Simulation summary

When MnOs2O8 in P-1 is calculated with r2SCAN+rVV10, the quadrupole coupling size (Os) is 314 MHz and the highest NQR line (Os) is 160 MHz.
We ran DFT (r2SCAN) on Hf3MnIr2 in P4/mmm and found that its quadrupole coupling size (Ir) is 261 MHz and its highest NQR line (Ir) is 130 MHz.